DFT results

formula & functional & remark & rate per path of descending the step by a hop (25 °C) [s⁻¹] & rate per path of descending the step by a hop (100 °C) [s⁻¹] & rate per path of descending the step by a hop (250 °C) [s⁻¹] & rate per path of descending the step by a hop (400 °C) [s⁻¹] \\
\hline
single Cu adatom at an A-type step on Cu(111) with Ta in every other edge site & transition-state theory on RPBE with r2SCAN+rVV10's prefactor & the same calculation in r2SCAN+rVV10 missed its lab check on barriers; the added element's arrangement is assumed & 3e+08 & 1.9e+09 & 1.5e+10 & 4.7e+10 \\